When interstitial B in 4H-SiC (P63mc) (4H polytype, charge +2, spin 1/2, about C3v symmetry, nucleus: C with 4 Si at 1.87 to 1.90 Å, 4.49 Å from the atom with the most spin, mean of 3 alike) is calculated with DD-PBE0 on HSE06 geometries, the isotropic ¹³C hyperfine coupling constant is 10.6 MHz, the axial component b of the carbon-13 hyperfine tensor (A∥ = a + 2b) is 1.03 MHz and the integrated spin magnetization in the atom's Voronoi volume is 0.011 electrons.